[HSE06 on r2SCAN geometries] amorphous 1:1:2 indium-gallium-zinc oxide, Zn atom (neighbours O at 1.87, 1.96 and 1.99 Å; nearest metal Zn at 2.73 Å; 4.22 Å from the defect) at an O vacancy holding one H (charge 0; as H on metal; the missing O was bonded to 1 Ga and 2 Zn; nearest metals Ga at 1.8 Å, Zn at 2.1 Å, Zn at 2.7 Å, Zn at 2.8 Å and Zn at 3.7 Å) (remark: not checked against measurements; a learned potential made the glass; it may ionize in a larger cell; the isotropic part lacks core polarization; this form is never the stable one in HSE06): isotropic ⁶⁷Zn hyperfine coupling = 130 MHz, principal ⁶⁷Zn hyperfine value (smallest in size) = 121 MHz, principal ⁶⁷Zn hyperfine value (middle in size) = 125 MHz, principal ⁶⁷Zn hyperfine value (largest in size) = 144 MHz
[r²SCAN] amorphous Ga-Zn oxide (Ga:Zn = 1:5), Zn atom (neighbours O at 1.88, 1.92, 1.99 and 2.20 Å; nearest metal Zn at 2.62 Å; 4.67 Å from the defect) at an O vacancy (charge +1; the missing O was bonded to 5 Zn; nearest metals Zn at 2.2 Å, Zn at 2.2 Å, Zn at 2.3 Å, Zn at 2.4 Å and Zn at 2.7 Å) (remark: not checked against measurements; a learned potential made the glass; it may ionize in a larger cell; the isotropic part lacks core polarization; this form is never the stable one in HSE06): isotropic ⁶⁷Zn hyperfine coupling = 13.6 MHz, principal ⁶⁷Zn hyperfine value (smallest in size) = 12.6 MHz, principal ⁶⁷Zn hyperfine value (middle in size) = 13.0 MHz, principal ⁶⁷Zn hyperfine value (largest in size) = 15.2 MHz
[LAK on r2SCAN geometries] amorphous InGaZnO4 (cooled at 3 K/ps), Zn atom (neighbours O at 1.92, 1.94, 2.01 and 2.07 Å; H at 1.83 Å; nearest metal Zn at 2.90 Å; 1.83 Å from the defect) at interstitial H (charge 0; as H on metal; nearest metals Zn at 1.8 Å, Ga at 2.2 Å, Zn at 2.4 Å, Zn at 2.6 Å and Ga at 2.7 Å) (remark: a learned potential made the glass; the isotropic part lacks core polarization; this form is never the stable one in HSE06): isotropic ⁶⁷Zn hyperfine coupling = -47.3 MHz, principal ⁶⁷Zn hyperfine value (smallest in size) = -31.9 MHz, principal ⁶⁷Zn hyperfine value (middle in size) = -49.0 MHz, principal ⁶⁷Zn hyperfine value (largest in size) = -60.9 MHz
[HSE06 on r2SCAN geometries] amorphous gallium zinc oxide with an atomic Ga:Zn ratio of 1:1, Zn atom (neighbours O at 1.93, 1.98 and 2.10 Å; nearest metal Ga at 2.84 Å; 1.86 Å from the defect) at an O vacancy (charge +1; the missing O was bonded to 2 Ga and 2 Zn; nearest metals Zn at 1.9 Å, Ga at 2.0 Å, Ga at 2.5 Å, Zn at 2.6 Å and Zn at 3.1 Å) (remark: not checked against measurements; a learned potential made the glass; the isotropic part lacks core polarization; this form is never the stable one in HSE06): isotropic ⁶⁷Zn hyperfine coupling = 246 MHz, principal ⁶⁷Zn hyperfine value (smallest in size) = 235 MHz, principal ⁶⁷Zn hyperfine value (middle in size) = 237 MHz, principal ⁶⁷Zn hyperfine value (largest in size) = 266 MHz
[HSE06 on r2SCAN geometries] amorphous 1:2:1 indium-gallium-zinc oxide, Zn atom (neighbours O at 1.92, 1.95, 2.11 and 2.34 Å; H at 1.78 Å; nearest metal In at 3.22 Å; 1.78 Å from the defect) at interstitial H (charge 0; as H on metal; nearest metals Zn at 1.8 Å, Ga at 2.5 Å, Ga at 2.9 Å, Ga at 3.0 Å and Ga at 3.1 Å) (remark: a learned potential made the glass; the isotropic part lacks core polarization; this form is never the stable one in HSE06): isotropic ⁶⁷Zn hyperfine coupling = -11.4 MHz, principal ⁶⁷Zn hyperfine value (smallest in size) = 6.8 MHz, principal ⁶⁷Zn hyperfine value (middle in size) = -19.7 MHz, principal ⁶⁷Zn hyperfine value (largest in size) = -21.3 MHz
[HSE06 on r2SCAN geometries] amorphous indium zinc oxide with an atomic In:Zn ratio of 1:2, Zn atom (neighbours O at 1.93, 1.93 and 1.94 Å; H at 1.78 Å; nearest metal Zn at 3.07 Å; 1.78 Å from the defect) at interstitial H (charge 0; as H on metal; nearest metals Zn at 1.8 Å, Zn at 1.8 Å, In at 3.0 Å, In at 3.1 Å and Zn at 3.2 Å) (remark: a learned potential made the glass; the structure isn't a minimum in HSE06; the isotropic part lacks core polarization; this form is never the stable one in HSE06): isotropic ⁶⁷Zn hyperfine coupling = -39.2 MHz, principal ⁶⁷Zn hyperfine value (smallest in size) = -20.4 MHz, principal ⁶⁷Zn hyperfine value (middle in size) = -47.0 MHz, principal ⁶⁷Zn hyperfine value (largest in size) = -50.3 MHz
[HSE06 on r2SCAN geometries] amorphous indium zinc oxide with an atomic In:Zn ratio of 1:1, Zn atom (neighbours O at 1.90, 1.98 and 2.00 Å; nearest metal Zn at 2.80 Å; 1.91 Å from the defect) at an O vacancy (charge +1; the missing O was bonded to 1 In and 2 Zn; nearest metals Zn at 1.7 Å, Zn at 1.9 Å, In at 2.4 Å, In at 3.4 Å and Zn at 3.6 Å) (remark: not checked against measurements; a learned potential made the glass; it may ionize in a larger cell; the isotropic part lacks core polarization; this form is never the stable one in HSE06): isotropic ⁶⁷Zn hyperfine coupling = 180 MHz, principal ⁶⁷Zn hyperfine value (smallest in size) = 170 MHz, principal ⁶⁷Zn hyperfine value (middle in size) = 173 MHz, principal ⁶⁷Zn hyperfine value (largest in size) = 198 MHz
[HSE06 on r2SCAN geometries] amorphous Ga-Zn oxide (Ga:Zn = 5:1), Zn atom (neighbours O at 1.96, 1.96, 2.02 and 2.11 Å; nearest metal Ga at 2.88 Å; 4.61 Å from the defect) at an O vacancy (charge +1; the missing O was bonded to 2 Ga and 1 Zn; nearest metals Ga at 1.5 Å, Zn at 2.3 Å, Ga at 2.4 Å, Ga at 3.0 Å and Zn at 3.5 Å) (remark: not checked against measurements; a learned potential made the glass; the isotropic part lacks core polarization; this form is never the stable one in HSE06): isotropic ⁶⁷Zn hyperfine coupling = 6.7 MHz, principal ⁶⁷Zn hyperfine value (smallest in size) = 5.9 MHz, principal ⁶⁷Zn hyperfine value (middle in size) = 6.4 MHz, principal ⁶⁷Zn hyperfine value (largest in size) = 7.8 MHz